With r2SCAN meta-GGA, we obtain for the (310) ordered Mg$_{0.75}$Zn$_{0.25}$O surface (Pm$\bar{3}$m) an E$_{surf}$ of 1.48 J/m^2.